## TaSn (Cmmm, #65)
PET-MAD-S 1.6 (machine-learned potential) results
volume: 23.0 Å³/atom

## strontium carbonate (C2/m, #12)
HISS+SOC results
computed band gap: 7.14 eV

## HfMoCN (P31m)
HSE results
density of states within about 0.4 eV of the Fermi level: 0.336 states/eV per atom

## Cs2NaAlBr6 (Fm-3m, #225)
GGA-PBEsol results
formation energy: -1.65 eV/atom

## K2NaZnF6 (Fm-3m, #225)
r²SCAN results
remark: without LO-TO splitting
highest zone-center phonon frequency: 487 cm-1

## zinc-blende MgSe (F-43m), at 1.5 GPa
GGA-PBEsol results
volume: 25.4 Å³/atom

## Hf4AgC2S (P-6m2, #187)
HSE results
formation energy: -0.99 eV/atom

## Ga2Al2BP5 (R3m, #160)
GFN1-xTB (tight binding) results
shear modulus (Hill average): 39.59 GPa
Young's modulus (Hill average): 102.1 GPa
elastic constant C11: 132.8 GPa
elastic constant C12: 59.64 GPa
elastic constant C13: 43.99 GPa
elastic constant C33: 167.1 GPa